We ran DFT-r2SCAN on ScPt4 (P4/m) and found that its magnetic moment per atom is 0.00 μ_B/atom. We ran DFT-r2SCAN on ErRh3C (#221) (remark: 4f moments left out) and found that its magnetic moment per atom is 0.00 μ_B/atom.